formula	space group	system	theory	result
MoNiSi	F-43m	(110) surface, 5.9 Å film	r2SCAN	magnetic moment 0.00 μB per atom
C15 LuAl2	-	neutral Lu vacancy (VLu), 24-atom host supercell	r2SCAN	density of states within about 0.4 eV of the Fermi level 0.400 states/eV per atom
silver tin selenide AgSnSe2	R-3m, no. 166	In substitutional on Sn (InSn), sublattice concentration 1/7	PET-OMat-S (machine-learned potential)	substitution energy -0.22 eV
AlInGa6N8	Cm	-	r2SCAN	volume 11.8 Å³ per atom